crystal	case	theory	remark	core-level C 1s binding-energy shift (relative to C bonded to H, C and N in gaseous imidazole, 1.37 and 1.37 Å from its heavy neighbours) [eV]
a-SiO2 with OH coverage of 4.1 nm⁻²	C atom (in a molecule with no bond to the surface; bonded to H, C and N; one of 2 alike) of intact adsorbed imidazole, surface coverage 0.69 nm⁻²	PBEsol ΔSCF on r2SCAN+rVV10 geometries	not checked against measurements; one small patch, and a learned potential made the glass; the surface is metastable, as it has a lower form	-0.12